Computed values

We ran DFT (PBEsol) on Re randomly substituted for Cu in CuAl2 (copper dialuminide) [I4/mcm, tetragonal] (2.9 defects per 100 lattice sites, i.e. 9% of the Cu sublattice) and found that its typical spacing from one rhenium atom to the closest other rhenium atom is 4.78 angstrom, its typical distance d(Re–Cu) to the closest Cu atom is 2.51 angstrom, its typical distance d(Re–Al) to the closest Al atom is 2.56 angstrom, its typical spacing from one copper atom to the closest other copper atom is 2.40 angstrom, its typical distance d(Cu–Al) to the closest Al atom is 2.54 angstrom and its typical spacing from one aluminum atom to the closest other aluminum atom is 2.71 angstrom.